Ti2Se3 [No. 11], (010) surface plane, 7.0 Å thin film; GAM (remark: doubtful: the gap is so narrow that the bands may be crossed or inverted); calculated Eg^dir: 0.221 eV
Ba4N2HBr [No. 166], (11-20) surface plane, 4.0 Å thin film; LDA (remark: doubtful); calculated Eg^dir: 1.707 eV
AgGaP2S6 [No. 5], nanosheet, layer count 2; r²SCAN+D3(BJ); calculated Eg^dir: 1.804 eV
MgSbSe2I [No. 12], (100) surface plane, 13.2 Å thin film; HSEsol; calculated Eg^dir: 1.578 eV
LuWO4 [No. 13], (010) surface plane, 11.0 Å thin film; HSE03 (remark: doubtful); calculated Eg^dir: 0.449 eV
CaAg2S2 [No. 164], (11-20) surface plane, 8.3 Å thin film; LDA; calculated Eg^dir: 0.817 eV
In2AlAs3 [No. 5]; HSE12; calculated Eg^dir: 1.369 eV
LiYS2 [No. 141], (100) surface plane, 10.8 Å thin film; HISS; calculated Eg^dir: 3.548 eV